DFT results

* V-Fe-Zn compound VFeZn [I4mm, no. 107]: DFT (r2SCAN) mean ε2 over 800–2500 nm (interband only, no Drude term) 25
* lanthanum gold tin selenide La3AuSnSe7 [P6_3, no. 173]: r2SCAN+rVV10 VB1–VB2 splitting 0.00 eV
* Mo-Ni-Pt compound MoNi3Pt3 [P6_3/m, no. 176]: DFT (r2SCAN) lightness (L*) 85, CIE 1976 a* coordinate 1, colour coordinate b* 2, C*_ab 2
* CaNbF7 [P21/m]: DFT (r2SCAN) formation energy from the elements -3.7 eV per atom